Computed values

Task: estimate the HSE06+D3 result for Li6BaBi2Te [R3m].
Answer: calculated least direct gap 1.68 eV, density 5.63 g/cm³ and energy above competing phases 23 meV/atom